DFT results

| Compound | Space group | System | Theory | Result |
|---|---|---|---|---|
| tetragonal ordered Ga0.5Al0.5Sb | I-42d | temperature: 300 | DFT-HSE06 | c-axis lattice thermal conductivity at 300 K from the Boltzmann transport equation with HSE06 43.28 W/mK |
| monoclinic Cu3In2GaO6 (copper indium gallium oxide) | C2/m | temperature: 300, grain: 50 | DFT-HSE06 | c-axis lattice thermal conductivity at 300 K from the Boltzmann transport equation with HSE06 33.73 W/mK; fraction of bulk lattice thermal conductivity retained at a grain size of 50 nm at 300 K (HSE06) 30 % |
| orthorhombic KNi2CoO6 (potassium nickel cobalt oxide) | Cmcm | temperature: 300 | DFT-HSE06 | c-axis lattice thermal conductivity at 300 K from the Boltzmann transport equation with HSE06 1.93 W/mK |
| orthorhombic CsTiNbO5 (cesium titanium niobium oxide) | Pnma | temperature: 300 | HSE06+D3 | c-axis lattice thermal conductivity at 300 K from the Boltzmann transport equation with HSE06 1.14 W/mK |